Computed values

Fe_i in 4H-silicon carbide (P6_3mc, hexagonal) (4H polytype, charge 0, spin 1, about C3v symmetry, nucleus: C with 4 Si at 1.88 to 1.89 Å, 4.63 Å from the atom with the most spin, mean of 3 alike) was studied in DD-PBE0 on HSE06 geometries, where its isotropic ¹³C hyperfine coupling a equals 4.14 MHz, its axial ¹³C hyperfine coupling b (A∥ = a + 2b) equals 0.80 MHz and its net spin on the atom (in its Voronoi cell) equals 0.013 electrons.